Relaxed structures from a DFT study of Bi on Mo's site in free-standing monolayer 2H-MoSe2

They can include metastable forms and reference structures, such as a clean host or a free molecule. Learned potentials proposed many of the starting structures, and made any amorphous part.

A slab (BiMo35Se72, charge +1), relaxed in HSE06:
108
Lattice="19.6876 0 0 -9.8438 17.05 0 0 0 19" pbc="T T F"
Se 6.578 1.9 7.843
Se 9.845 1.902 7.842
Se 13.112 1.901 7.843
Se 0.001 2.198 7.828
Se 4.933 4.739 7.847
Se 8.208 4.741 7.843
Se 11.482 4.741 7.843
Se 14.757 4.739 7.847
Se -1.665 4.867 7.811
Se 1.668 4.867 7.811
Se -3.293 7.609 7.836
Se 0.001 7.625 7.841
Se 3.295 7.608 7.837
Se 6.569 7.575 7.841
Se 9.845 7.573 7.84
Se 13.121 7.576 7.84
Se -4.903 10.402 7.834
Se -1.634 10.424 7.835
Se 1.637 10.424 7.835
Se 4.906 10.402 7.834
Se 8.198 10.401 7.846
Se 11.492 10.401 7.845
Se -6.501 13.194 7.838
Se -3.246 13.237 7.839
Se 0.002 13.25 7.835
Se 3.249 13.237 7.839
Se 6.504 13.195 7.837
Se -7.924 15.976 7.807
Se 7.925 15.977 7.805
Se -4.781 16.065 7.818
Se -1.605 16.093 7.836
Se 1.608 16.093 7.836
Se 4.786 16.065 7.818
Se 3.26 1.893 7.884
Se 16.43 1.893 7.883
Se 9.844 13.228 7.851
Mo 9.845 0.003 9.495
Mo 4.937 2.842 9.496
Mo 8.21 2.847 9.495
Mo 11.48 2.847 9.495
Mo 14.753 2.843 9.496
Mo -1.669 3.05 9.497
Mo 1.67 3.051 9.497
Mo -3.295 5.73 9.495
Mo 0.001 5.744 9.495
Mo 3.297 5.73 9.495
Mo 6.567 5.688 9.495
Mo 9.845 5.685 9.495
Mo 13.123 5.689 9.495
Mo -1.646 8.547 9.494
Mo 1.649 8.547 9.494
Mo 4.929 8.527 9.495
Mo 8.206 8.513 9.495
Mo 11.484 8.513 9.495
Mo 14.762 8.527 9.495
Mo -6.527 11.325 9.495
Mo 6.53 11.326 9.495
Mo 9.846 11.343 9.496
Mo -3.267 11.351 9.495
Mo 0.002 11.365 9.494
Mo 3.27 11.352 9.495
Mo 8.146 14.094 9.498
Mo 11.543 14.093 9.498
Mo -4.861 14.185 9.496
Mo -1.619 14.198 9.495
Mo 1.622 14.198 9.495
Mo 4.865 14.186 9.496
Bi 9.845 16.938 9.506
Mo -6.382 16.96 9.497
Mo -3.219 17.045 9.495
Mo 3.223 17.044 9.495
Mo 6.386 16.96 9.497
Se 3.261 1.894 11.109
Se 6.579 1.9 11.148
Se 9.845 1.901 11.148
Se 13.112 1.901 11.148
Se 16.429 1.894 11.11
Se 4.934 4.739 11.144
Se 8.208 4.741 11.147
Se 11.482 4.741 11.146
Se 14.756 4.74 11.144
Se 0.001 7.626 11.149
Se 6.569 7.575 11.149
Se 9.845 7.572 11.149
Se 13.121 7.576 11.149
Se 8.198 10.4 11.145
Se 11.493 10.4 11.145
Se 9.844 13.226 11.144
Se 0.001 2.203 11.17
Se -1.666 4.869 11.18
Se 1.668 4.87 11.181
Se -3.292 7.609 11.153
Se 3.295 7.609 11.152
Se -4.902 10.401 11.156
Se -1.633 10.424 11.153
Se 1.636 10.424 11.154
Se 4.906 10.402 11.156
Se -6.499 13.192 11.155
Se -3.245 13.236 11.151
Se 0.002 13.249 11.154
Se 3.248 13.236 11.151
Se 6.503 13.193 11.155
Se -7.919 15.973 11.193
Se 7.92 15.974 11.195
Se -4.779 16.065 11.174
Se -1.604 16.093 11.154
Se 1.607 16.093 11.154
Se 4.784 16.065 11.174

A slab (BiMo35Se72, charge +1, net moment 4 μB), relaxed in HSE06:
108
Lattice="19.6876 0 0 -9.8438 17.05 0 0 0 19" pbc="T T F"
Se 6.575 1.899 7.847
Se 9.844 1.898 7.845
Se 13.113 1.899 7.847
Se 0.001 2.173 7.768
Se 4.932 4.744 7.847
Se 8.207 4.738 7.848
Se 11.481 4.738 7.848
Se 14.756 4.743 7.847
Se -1.661 4.828 7.823
Se 1.662 4.828 7.823
Se -3.289 7.598 7.844
Se 0 7.612 7.846
Se 3.289 7.598 7.844
Se 6.566 7.575 7.844
Se 9.844 7.573 7.848
Se 13.121 7.575 7.844
Se -4.909 10.403 7.844
Se -1.636 10.422 7.842
Se 1.635 10.422 7.842
Se 4.907 10.402 7.844
Se 8.201 10.405 7.847
Se 11.486 10.406 7.847
Se -6.496 13.197 7.824
Se -3.253 13.244 7.847
Se 3.251 13.244 7.846
Se 6.492 13.196 7.823
Se -0.001 13.255 7.842
Se -7.963 15.963 7.768
Se 7.961 15.962 7.768
Se -4.833 16.075 7.824
Se -1.62 16.099 7.844
Se 1.619 16.099 7.844
Se 4.831 16.074 7.823
Se 3.281 1.894 7.872
Se 16.407 1.893 7.873
Se 9.842 13.26 7.872
Bi -0.001 0 9.501
Mo 9.843 0.005 9.5
Mo 8.21 2.842 9.5
Mo 11.478 2.842 9.5
Mo 4.941 2.852 9.5
Mo 14.747 2.852 9.5
Mo -1.684 2.993 9.5
Mo 1.685 2.992 9.5
Mo -3.293 5.716 9.5
Mo 0 5.727 9.5
Mo 3.293 5.716 9.5
Mo 6.567 5.688 9.5
Mo 9.844 5.683 9.5
Mo 13.121 5.688 9.5
Mo -1.645 8.54 9.5
Mo 1.644 8.54 9.5
Mo 4.926 8.522 9.5
Mo 8.2 8.518 9.5
Mo 11.487 8.518 9.5
Mo 14.761 8.522 9.5
Mo -6.541 11.34 9.5
Mo 6.539 11.339 9.5
Mo 9.843 11.344 9.5
Mo -3.27 11.355 9.5
Mo -0.001 11.366 9.5
Mo 3.269 11.355 9.5
Mo -8.098 14.094 9.5
Mo 8.093 14.093 9.5
Mo -4.886 14.186 9.5
Mo -1.626 14.203 9.5
Mo 1.624 14.203 9.5
Mo 4.883 14.186 9.5
Mo -6.411 17.013 9.5
Mo -3.248 17.043 9.5
Mo 3.247 17.043 9.5
Mo 6.409 17.012 9.5
Se 3.282 1.895 11.128
Se 16.407 1.893 11.127
Se 9.841 13.26 11.128
Se 6.575 1.899 11.153
Se 9.844 1.899 11.155
Se 13.113 1.899 11.153
Se 0 2.174 11.232
Se 4.932 4.744 11.153
Se 8.207 4.738 11.151
Se 11.481 4.738 11.151
Se 14.756 4.744 11.152
Se -1.661 4.828 11.176
Se 1.662 4.828 11.176
Se -3.289 7.598 11.155
Se 0 7.612 11.153
Se 3.289 7.598 11.155
Se 6.566 7.575 11.155
Se 9.844 7.573 11.151
Se 13.121 7.575 11.155
Se -4.909 10.402 11.156
Se -1.636 10.422 11.157
Se 1.635 10.422 11.157
Se 4.907 10.402 11.156
Se 8.201 10.405 11.153
Se 11.486 10.406 11.152
Se -6.496 13.197 11.176
Se -3.253 13.244 11.153
Se 3.251 13.244 11.153
Se 6.492 13.196 11.176
Se -0.001 13.255 11.157
Se -7.962 15.963 11.232
Se 7.961 15.962 11.232
Se -4.833 16.075 11.176
Se -1.62 16.099 11.156
Se 1.618 16.099 11.156
Se 4.831 16.074 11.177

A slab (BiMo35Se72, charge +1), relaxed in HSE06:
108
Lattice="19.6876 0 0 -9.8438 17.05 0 0 0 19" pbc="T T F"
Se 6.573 1.897 7.849
Se 9.841 1.898 7.846
Se 13.108 1.898 7.85
Se -0.023 2.212 7.801
Se 4.93 4.743 7.849
Se 8.204 4.736 7.848
Se 11.476 4.736 7.847
Se 14.749 4.748 7.85
Se 1.663 4.847 7.825
Se -1.678 4.869 7.827
Se -3.292 7.612 7.838
Se 0 7.623 7.844
Se 3.287 7.603 7.841
Se 6.565 7.572 7.846
Se 9.841 7.568 7.847
Se 13.118 7.573 7.847
Se -4.897 10.391 7.838
Se -1.632 10.425 7.841
Se 1.634 10.424 7.841
Se 4.899 10.394 7.841
Se 8.198 10.4 7.85
Se -6.466 13.16 7.827
Se -3.243 13.239 7.845
Se 3.248 13.242 7.847
Se 6.477 13.176 7.823
Se 0.001 13.254 7.841
Se -7.953 15.923 7.81
Se 7.977 15.964 7.834
Se -4.819 16.068 7.823
Se -1.617 16.096 7.842
Se 1.61 16.096 7.842
Se 4.812 16.072 7.822
Se 3.276 1.894 7.872
Se 16.404 1.904 7.878
Se 11.488 10.397 7.85
Se 9.85 13.251 7.88
Bi 0.036 0.032 9.5
Mo 9.84 0.002 9.5
Mo 4.933 2.847 9.5
Mo 8.206 2.842 9.5
Mo 11.474 2.844 9.5
Mo 14.746 2.852 9.5
Mo -1.683 3.03 9.5
Mo 1.682 3.011 9.5
Mo -3.307 5.743 9.5
Mo -0.004 5.746 9.5
Mo 3.294 5.727 9.5
Mo 6.565 5.685 9.5
Mo 9.84 5.68 9.5
Mo 13.113 5.686 9.5
Mo -1.646 8.547 9.5
Mo 1.644 8.546 9.5
Mo 4.922 8.52 9.5
Mo 8.201 8.513 9.5
Mo 11.481 8.511 9.5
Mo 14.763 8.522 9.5
Mo -6.522 11.312 9.5
Mo 6.526 11.322 9.5
Mo 9.843 11.343 9.5
Mo -3.266 11.35 9.5
Mo 0.001 11.368 9.5
Mo 3.267 11.352 9.5
Mo -8.06 14.078 9.5
Mo 8.072 14.089 9.5
Mo -4.871 14.174 9.5
Mo -1.621 14.201 9.5
Mo 1.621 14.203 9.5
Mo 4.876 14.181 9.5
Mo -6.4 17.003 9.5
Mo -3.24 17.04 9.5
Mo 3.231 17.041 9.5
Mo 6.398 16.998 9.5
Se 3.276 1.894 11.128
Se 16.405 1.904 11.122
Se 9.85 13.251 11.12
Se 6.573 1.897 11.151
Se 9.841 1.898 11.154
Se 13.108 1.899 11.151
Se -0.023 2.212 11.199
Se 4.93 4.743 11.151
Se 8.204 4.736 11.153
Se 11.476 4.737 11.153
Se 14.749 4.748 11.151
Se 1.663 4.847 11.176
Se -1.678 4.869 11.173
Se -3.292 7.612 11.162
Se 0 7.623 11.156
Se 3.287 7.603 11.159
Se 6.565 7.572 11.154
Se 9.841 7.568 11.153
Se 13.118 7.573 11.154
Se -4.897 10.391 11.162
Se -1.632 10.425 11.159
Se 1.634 10.424 11.159
Se 4.899 10.394 11.16
Se 8.198 10.4 11.15
Se 11.488 10.397 11.15
Se -6.466 13.16 11.173
Se -3.243 13.239 11.155
Se 3.248 13.242 11.154
Se 6.477 13.176 11.177
Se 0.001 13.254 11.16
Se -7.954 15.923 11.191
Se 7.977 15.964 11.166
Se -4.819 16.068 11.177
Se -1.617 16.096 11.158
Se 1.61 16.096 11.159
Se 4.813 16.072 11.178

A slab (BiMo35Se72, net moment 3 μB), relaxed in HSE06:
108
Lattice="19.6876 0 0 -9.8438 17.05 0 0 0 19" pbc="T T F"
Se 9.844 1.898 7.849
Se 0 2.188 7.764
Se 8.207 4.738 7.849
Se 11.482 4.738 7.849
Se -1.663 4.84 7.832
Se 1.664 4.84 7.832
Se -3.287 7.605 7.842
Se 0.001 7.62 7.843
Se 3.288 7.605 7.842
Se 6.566 7.575 7.849
Se 9.844 7.574 7.849
Se 13.122 7.575 7.849
Se -4.901 10.4 7.842
Se -1.633 10.423 7.842
Se 1.634 10.423 7.842
Se 4.902 10.4 7.841
Se -6.483 13.189 7.832
Se -3.244 13.24 7.843
Se 3.245 13.24 7.843
Se 6.484 13.189 7.832
Se 0.001 13.253 7.842
Se -7.948 15.956 7.764
Se 7.949 15.955 7.764
Se -4.82 16.07 7.832
Se -1.613 16.094 7.842
Se 1.614 16.094 7.842
Se 4.821 16.07 7.832
Se 3.277 1.891 7.879
Se 6.574 1.897 7.851
Se 13.115 1.897 7.85
Se 16.412 1.891 7.879
Se 4.93 4.744 7.851
Se 14.759 4.744 7.85
Se 8.201 10.408 7.85
Se 11.488 10.409 7.851
Se 9.844 13.267 7.879
Bi 0.001 -0.001 9.5
Mo 9.844 -0.001 9.5
Mo 4.934 2.848 9.5
Mo 8.209 2.845 9.5
Mo 11.48 2.845 9.5
Mo 14.755 2.848 9.5
Mo -1.668 2.997 9.5
Mo 1.669 2.996 9.5
Mo -3.298 5.732 9.5
Mo 0 5.746 9.5
Mo 3.299 5.732 9.5
Mo 6.569 5.686 9.5
Mo 9.844 5.683 9.5
Mo 13.12 5.686 9.5
Mo -4.921 8.525 9.5
Mo -1.643 8.545 9.5
Mo 1.644 8.545 9.5
Mo 4.922 8.525 9.5
Mo 8.204 8.518 9.5
Mo 11.485 8.518 9.5
Mo -6.528 11.327 9.5
Mo 6.529 11.327 9.5
Mo -3.265 11.354 9.5
Mo 0.001 11.366 9.5
Mo 3.266 11.354 9.5
Mo 9.844 11.353 9.5
Mo -8.082 14.106 9.5
Mo 8.083 14.106 9.5
Mo -4.867 14.177 9.5
Mo -1.621 14.201 9.5
Mo 1.622 14.201 9.5
Mo 4.868 14.176 9.5
Mo -6.413 16.997 9.5
Mo -3.23 17.04 9.5
Mo 3.231 17.04 9.5
Mo 6.414 16.996 9.5
Se 3.277 1.891 11.12
Se 6.574 1.897 11.149
Se 13.115 1.897 11.149
Se 16.412 1.891 11.12
Se 4.93 4.744 11.149
Se 14.759 4.744 11.149
Se 8.201 10.408 11.149
Se 11.488 10.409 11.149
Se 9.844 13.267 11.12
Se 9.844 1.898 11.151
Se 0 2.188 11.236
Se 8.207 4.738 11.151
Se 11.482 4.738 11.151
Se -1.663 4.84 11.168
Se 1.664 4.84 11.168
Se -3.287 7.605 11.158
Se 0.001 7.62 11.157
Se 3.288 7.605 11.158
Se 6.566 7.575 11.151
Se 9.844 7.574 11.151
Se 13.122 7.575 11.151
Se -4.901 10.4 11.158
Se -1.633 10.423 11.157
Se 1.634 10.423 11.157
Se 4.902 10.4 11.158
Se -6.483 13.189 11.168
Se -3.244 13.24 11.157
Se 3.245 13.24 11.157
Se 6.484 13.189 11.168
Se 0.001 13.253 11.157
Se -7.948 15.956 11.236
Se 7.949 15.955 11.236
Se -4.82 16.07 11.168
Se -1.613 16.094 11.158
Se 1.614 16.094 11.158
Se 4.821 16.069 11.168

A slab (BiMo35Se72, net moment 1 μB), relaxed in HSE06:
108
Lattice="19.6876 0 0 -9.8438 17.05 0 0 0 19" pbc="T T F"
Se 6.574 1.899 7.848
Se 9.844 1.9 7.845
Se 13.113 1.899 7.848
Se 0.001 2.178 7.83
Se 4.929 4.743 7.848
Se 8.206 4.739 7.846
Se 11.482 4.739 7.845
Se 14.759 4.743 7.848
Se -1.667 4.858 7.821
Se 1.667 4.859 7.821
Se -3.291 7.611 7.838
Se 0 7.625 7.841
Se 3.291 7.611 7.838
Se 6.565 7.575 7.845
Se 9.844 7.572 7.844
Se 13.122 7.575 7.845
Se -4.903 10.403 7.836
Se -1.634 10.426 7.838
Se 1.634 10.426 7.838
Se 4.903 10.404 7.836
Se 8.197 10.403 7.849
Se 11.49 10.403 7.849
Se -6.499 13.193 7.837
Se -3.248 13.239 7.841
Se 3.248 13.239 7.841
Se 6.5 13.193 7.837
Se 0 13.252 7.837
Se -7.932 15.971 7.802
Se 7.933 15.972 7.803
Se -4.793 16.066 7.823
Se -1.607 16.093 7.837
Se 1.608 16.093 7.837
Se 4.794 16.066 7.824
Se 3.27 1.887 7.886
Se 16.416 1.887 7.885
Se 9.844 13.237 7.859
Mo 9.844 0 9.496
Mo 4.933 2.848 9.498
Mo 8.209 2.846 9.497
Mo 11.479 2.846 9.497
Mo 14.754 2.848 9.498
Mo -1.669 3.027 9.499
Mo 1.668 3.029 9.499
Mo -3.299 5.739 9.497
Mo 3.299 5.739 9.497
Mo 6.566 5.686 9.497
Mo 9.844 5.684 9.496
Mo 13.121 5.686 9.497
Mo 0 5.752 9.497
Mo -4.922 8.53 9.496
Mo -1.645 8.549 9.496
Mo 1.645 8.549 9.496
Mo 4.923 8.53 9.496
Mo 8.204 8.514 9.497
Mo 11.484 8.514 9.497
Mo -6.526 11.327 9.497
Mo 6.526 11.327 9.497
Mo 9.844 11.346 9.498
Mo -3.267 11.353 9.496
Mo 0 11.368 9.496
Mo 3.267 11.353 9.496
Mo -8.13 14.092 9.499
Mo 8.13 14.093 9.499
Mo -4.866 14.182 9.497
Mo -1.62 14.199 9.496
Mo 1.621 14.2 9.496
Mo 4.866 14.183 9.497
Mo -6.389 16.972 9.499
Mo -3.219 17.04 9.497
Mo 3.219 17.04 9.497
Mo 6.39 16.974 9.499
Bi 9.844 16.96 9.502
Se 3.271 1.887 11.111
Se 6.575 1.899 11.146
Se 9.844 1.9 11.148
Se 13.112 1.899 11.146
Se 16.415 1.888 11.112
Se 4.929 4.744 11.146
Se 8.206 4.739 11.147
Se 11.481 4.739 11.147
Se 14.758 4.744 11.146
Se 6.565 7.575 11.148
Se 9.844 7.572 11.149
Se 13.123 7.575 11.148
Se 8.197 10.402 11.145
Se 11.491 10.402 11.145
Se 9.844 13.236 11.138
Se 0.001 2.18 11.17
Se -1.667 4.86 11.174
Se 1.667 4.861 11.175
Se -3.29 7.612 11.155
Se 0 7.626 11.151
Se 3.291 7.612 11.155
Se -4.902 10.403 11.157
Se -1.634 10.426 11.154
Se 1.634 10.426 11.154
Se 4.903 10.403 11.157
Se -6.498 13.192 11.159
Se -3.247 13.238 11.152
Se 3.247 13.238 11.151
Se 6.498 13.192 11.159
Se 0 13.252 11.154
Se -7.93 15.97 11.198
Se 7.931 15.971 11.197
Se -4.791 16.065 11.172
Se -1.607 16.092 11.156
Se 1.607 16.092 11.156
Se 4.792 16.066 11.171

A slab (BiMo35Se72, charge -1), relaxed in r2SCAN+rVV10:
108
Lattice="19.822 0 0 -9.911 17.1663 0 0 0 19" pbc="T T F"
Se 6.623 1.91 7.845
Se 9.916 1.911 7.842
Se 13.21 1.91 7.845
Se 0.006 2.194 7.807
Se 4.966 4.779 7.845
Se 8.266 4.772 7.841
Se 11.565 4.772 7.841
Se 14.866 4.778 7.845
Se -1.675 4.882 7.825
Se 1.684 4.878 7.826
Se 6.614 7.63 7.842
Se 9.916 7.629 7.841
Se 13.218 7.63 7.842
Se -3.304 7.663 7.832
Se 0.005 7.674 7.837
Se 3.313 7.662 7.832
Se -4.927 10.473 7.832
Se -1.639 10.497 7.834
Se 1.648 10.497 7.834
Se 4.936 10.472 7.832
Se 8.26 10.483 7.845
Se 11.572 10.483 7.845
Se -6.521 13.275 7.825
Se -3.263 13.333 7.837
Se 0.004 13.344 7.834
Se 3.271 13.332 7.837
Se 6.531 13.275 7.826
Se -8.007 16.072 7.806
Se 8.018 16.072 7.81
Se -4.844 16.184 7.826
Se -1.618 16.203 7.832
Se 1.626 16.203 7.832
Se 4.85 16.183 7.825
Se 3.308 1.908 7.868
Se 16.529 1.906 7.872
Se 9.917 13.357 7.87
Bi 0.009 0.002 9.5
Mo 4.97 2.868 9.499
Mo 8.27 2.866 9.499
Mo 11.563 2.866 9.499
Mo 14.864 2.867 9.499
Mo -1.682 3.022 9.5
Mo 1.699 3.016 9.5
Mo 6.618 5.727 9.499
Mo 9.916 5.724 9.498
Mo 13.214 5.727 9.499
Mo -3.316 5.783 9.499
Mo 0.004 5.789 9.499
Mo 3.325 5.782 9.499
Mo -4.946 8.588 9.499
Mo -1.65 8.608 9.499
Mo 1.659 8.608 9.499
Mo 4.956 8.587 9.499
Mo 8.265 8.579 9.499
Mo 11.568 8.579 9.499
Mo -6.56 11.403 9.499
Mo -3.281 11.432 9.499
Mo 0.004 11.446 9.499
Mo 3.29 11.432 9.499
Mo 6.569 11.402 9.499
Mo 9.916 11.436 9.499
Mo -8.137 14.195 9.5
Mo 8.149 14.194 9.5
Mo -4.895 14.275 9.499
Mo -1.626 14.298 9.499
Mo 1.635 14.298 9.499
Mo 4.903 14.274 9.499
Mo -6.448 17.127 9.5
Mo 6.456 17.12 9.5
Mo -3.241 17.153 9.499
Mo 0.004 17.163 9.499
Mo 3.249 17.153 9.499
Se 3.309 1.908 11.132
Se 16.528 1.907 11.128
Se 9.917 13.356 11.13
Se 6.623 1.91 11.153
Se 9.916 1.911 11.155
Se 13.21 1.91 11.153
Se 0.005 2.194 11.193
Se 4.967 4.779 11.153
Se 8.267 4.772 11.156
Se 11.565 4.772 11.155
Se 14.865 4.778 11.153
Se -1.675 4.882 11.174
Se 1.684 4.879 11.172
Se 6.614 7.63 11.155
Se 9.916 7.628 11.156
Se 13.218 7.63 11.155
Se -3.304 7.663 11.166
Se 0.005 7.674 11.161
Se 3.313 7.662 11.166
Se -4.926 10.472 11.166
Se -1.639 10.497 11.164
Se 1.648 10.497 11.164
Se 4.935 10.472 11.166
Se 8.26 10.483 11.153
Se 11.572 10.482 11.153
Se -6.521 13.275 11.174
Se -3.262 13.332 11.161
Se 0.004 13.344 11.164
Se 3.271 13.332 11.161
Se 6.53 13.274 11.173
Se -8.007 16.072 11.194
Se 8.019 16.072 11.191
Se -4.843 16.184 11.173
Se -1.618 16.203 11.166
Se 1.626 16.203 11.166
Se 4.849 16.182 11.174

A slab (BiMo35Se72, charge -1, net moment 2 μB), relaxed in r2SCAN+rVV10:
108
Lattice="19.822 0 0 -9.911 17.1663 0 0 0 19" pbc="T T F"
Se 6.621 1.911 7.846
Se 9.915 1.912 7.843
Se 13.215 1.909 7.845
Se -0.019 2.2 7.75
Se 1.675 4.848 7.837
Se 4.965 4.779 7.846
Se 8.265 4.772 7.842
Se 11.565 4.771 7.844
Se 14.866 4.775 7.845
Se -1.672 4.885 7.823
Se 6.612 7.632 7.843
Se 9.914 7.63 7.843
Se 13.216 7.63 7.843
Se -3.305 7.662 7.835
Se 0.006 7.673 7.836
Se 3.309 7.654 7.834
Se -4.929 10.474 7.835
Se -1.641 10.498 7.835
Se 1.647 10.496 7.836
Se 4.937 10.474 7.836
Se 8.26 10.49 7.845
Se 11.568 10.487 7.845
Se -6.519 13.277 7.825
Se -3.265 13.336 7.836
Se 0.001 13.346 7.836
Se 3.267 13.331 7.836
Se 6.529 13.287 7.823
Se -8.019 16.052 7.753
Se 8.025 16.081 7.773
Se -4.876 16.194 7.836
Se -1.629 16.206 7.834
Se 1.627 16.206 7.836
Se 4.857 16.177 7.821
Se 3.313 1.914 7.856
Se 16.544 1.897 7.881
Se 9.914 13.375 7.878
Bi 0.072 0.044 9.5
Mo 9.91 -0.001 9.5
Mo 4.969 2.869 9.5
Mo 8.269 2.867 9.5
Mo 11.564 2.864 9.5
Mo 14.866 2.866 9.5
Mo -1.661 3.032 9.5
Mo 1.705 2.971 9.5
Mo 6.617 5.728 9.5
Mo 9.914 5.724 9.5
Mo 13.215 5.726 9.5
Mo -3.317 5.777 9.5
Mo -0.001 5.788 9.5
Mo 3.32 5.771 9.5
Mo -4.95 8.587 9.5
Mo -1.649 8.607 9.5
Mo 1.658 8.605 9.5
Mo 4.954 8.585 9.5
Mo 8.262 8.584 9.5
Mo 11.566 8.581 9.5
Mo -6.566 11.405 9.5
Mo -3.283 11.436 9.5
Mo 0.002 11.446 9.5
Mo 3.288 11.433 9.5
Mo 6.574 11.411 9.5
Mo 9.915 11.441 9.5
Mo -8.122 14.214 9.5
Mo 8.134 14.207 9.5
Mo -4.901 14.274 9.5
Mo -1.631 14.301 9.5
Mo 1.633 14.298 9.5
Mo 4.899 14.274 9.5
Mo 6.456 17.101 9.5
Mo -6.488 17.158 9.5
Mo -3.254 17.157 9.5
Mo 3.257 17.155 9.5
Se 3.313 1.914 11.144
Se 16.544 1.897 11.119
Se 9.914 13.375 11.122
Se 6.621 1.911 11.154
Se 9.915 1.912 11.156
Se 13.215 1.909 11.155
Se -0.019 2.2 11.25
Se 1.675 4.848 11.163
Se 4.965 4.78 11.154
Se 8.265 4.772 11.157
Se 11.565 4.771 11.156
Se 14.866 4.775 11.155
Se -1.672 4.885 11.177
Se 6.612 7.632 11.156
Se 9.914 7.63 11.156
Se 13.216 7.63 11.157
Se -3.305 7.662 11.165
Se 0.006 7.673 11.164
Se 3.309 7.654 11.165
Se -4.929 10.474 11.165
Se -1.641 10.498 11.164
Se 1.647 10.496 11.164
Se 4.937 10.474 11.164
Se 8.26 10.49 11.154
Se 11.568 10.487 11.155
Se -6.519 13.277 11.175
Se -3.265 13.336 11.164
Se 0.001 13.346 11.164
Se 3.267 13.331 11.163
Se 6.529 13.287 11.177
Se -8.018 16.052 11.247
Se 8.025 16.081 11.227
Se -4.876 16.194 11.163
Se -1.629 16.206 11.166
Se 1.627 16.206 11.164
Se 4.857 16.177 11.179

A slab (BiMo35Se72, charge -1, net moment 2 μB), relaxed in HSE06:
108
Lattice="19.6876 0 0 -9.8438 17.05 0 0 0 19" pbc="T T F"
Se -0.025 2.193 7.753
Se 8.206 4.738 7.849
Se 1.661 4.812 7.844
Se -1.665 4.852 7.831
Se -3.286 7.609 7.841
Se 0.003 7.618 7.842
Se 3.283 7.6 7.841
Se -4.897 10.4 7.841
Se -1.632 10.424 7.842
Se 1.633 10.422 7.843
Se 4.9 10.4 7.843
Se -6.475 13.182 7.832
Se -3.245 13.244 7.843
Se 3.242 13.238 7.843
Se 6.48 13.194 7.829
Se -0.001 13.253 7.843
Se -7.957 15.932 7.754
Se 7.967 15.967 7.782
Se -4.846 16.082 7.844
Se -1.621 16.094 7.841
Se 1.613 16.093 7.843
Se 4.821 16.065 7.828
Se 3.291 1.9 7.863
Se 6.575 1.895 7.852
Se 9.845 1.896 7.85
Se 13.12 1.894 7.852
Se 16.426 1.886 7.888
Se 4.929 4.746 7.852
Se 11.483 4.736 7.85
Se 14.761 4.742 7.852
Se 6.564 7.578 7.85
Se 9.843 7.576 7.85
Se 13.123 7.576 7.85
Se 8.2 10.416 7.852
Se 11.488 10.412 7.852
Se 9.846 13.282 7.888
Bi 0.084 0.047 9.501
Mo 4.934 2.849 9.499
Mo 8.21 2.846 9.499
Mo 11.483 2.842 9.499
Mo 14.759 2.846 9.5
Mo 1.694 2.948 9.5
Mo -1.653 3.012 9.5
Mo -3.299 5.739 9.5
Mo -0.004 5.747 9.499
Mo 3.295 5.731 9.499
Mo 6.57 5.687 9.499
Mo 9.844 5.683 9.499
Mo 13.121 5.685 9.499
Mo -4.919 8.527 9.499
Mo -1.641 8.547 9.499
Mo 1.644 8.544 9.499
Mo 4.916 8.524 9.499
Mo 8.203 8.523 9.5
Mo 11.484 8.52 9.5
Mo -6.523 11.323 9.5
Mo 6.525 11.33 9.5
Mo -3.263 11.356 9.499
Mo 0 11.367 9.499
Mo 3.263 11.353 9.499
Mo 9.845 11.359 9.5
Mo -8.063 14.113 9.5
Mo 8.072 14.107 9.5
Mo -4.869 14.173 9.5
Mo -1.623 14.201 9.499
Mo 1.62 14.199 9.499
Mo 4.862 14.174 9.5
Mo -6.444 17.043 9.5
Mo -3.233 17.038 9.499
Mo -0.004 17.046 9.499
Mo 3.231 17.036 9.5
Mo 6.408 16.985 9.5
Se 3.291 1.9 11.136
Se 6.575 1.895 11.147
Se 9.845 1.896 11.149
Se 13.12 1.894 11.147
Se 16.426 1.886 11.111
Se 4.929 4.746 11.147
Se 11.483 4.736 11.149
Se 14.761 4.742 11.148
Se 6.564 7.578 11.148
Se 9.843 7.576 11.149
Se 13.123 7.576 11.149
Se 8.2 10.415 11.147
Se 11.488 10.412 11.148
Se 9.846 13.281 11.112
Se -0.024 2.194 11.247
Se 8.206 4.738 11.15
Se 1.661 4.813 11.155
Se -1.665 4.853 11.168
Se -3.286 7.609 11.158
Se 0.003 7.618 11.157
Se 3.283 7.6 11.158
Se -4.897 10.4 11.158
Se -1.632 10.424 11.157
Se 1.633 10.422 11.156
Se 4.9 10.4 11.156
Se -6.474 13.182 11.168
Se -3.245 13.244 11.156
Se 3.242 13.238 11.156
Se 6.48 13.193 11.171
Se -0.001 13.253 11.156
Se -7.956 15.932 11.247
Se 7.966 15.967 11.218
Se -4.845 16.082 11.155
Se -1.621 16.094 11.158
Se 1.613 16.093 11.156
Se 4.821 16.065 11.171
